Simulation summary

At the HSE06 on r²SCAN geometries level, an O atom (bonded to 3 In and 1 Zn at 2.06 to 2.20 Å) in amorphous InGaZnO4 of low density (5.53 g/cm³) (defect-free, quenched sample 8) (remark: such values missed their lab check; a learned potential made the glass) shows a C_Q (e²qQ/h) of ¹⁷O of -2.15 MHz.